SiH$_2$I$_2$* → SiHI$_2$* + H* on Si-terminated Mo$_3$Si(110) with 8.9 Si/nm² preadsorbed, supercell area of 1.35 nm² by RPBE//rev-vdW-DF2 (remark: an adsorbed state may be short-lived; DFT didn't follow the whole path) -> reverse activation barrier from the separately adsorbed products 1.01 eV